Calculated properties

| Compound | Space group | Functional | Remark | Energy of mixing from VNi3 and VCu3 in the I4/mmm structure [meV/atom] |
|---|---|---|---|---|
| V₂Cu₅Ni | P4̄m2, #115 | r²SCAN | doubtful: the cell and its end members may not have kept one structure | 14.35 |